formula, system, functional, remark, quadrupole coupling C_Q of ¹⁷O [MHz], field-gradient asymmetry η
InGaZnO4 with an amorphous structure, "O atom (bonded to 3 Ga; 2.42 Å from the defect) at an O vacancy holding one H (charge -1; as H on metal; the missing O was bonded to 1 In, 2 Ga and 1 Zn; nearest metals Ga at 2.0 Å, Zn at 2.0 Å, Ga at 2.2 Å, In at 2.4 Å and Zn at 3.3 Å)", r²SCAN, "such values missed their lab check; a learned potential made the glass; it may ionize in a larger cell; metals trap two of the electrons, and in HSE06 such forms are almost never as stable as charge +1", 5.13, 0.42